Ti$_3$Co$_2$Cu(110) surface (P4/mmm, no. 123), film 4.2 angstroms in thickness / EAM (force field) / surface energy γ 1.7 J/m2
Mg3La3IrPd2 (P-62m), (10-10) surface, 13.0 Å film / PBEsol / work function φ 2.9 eV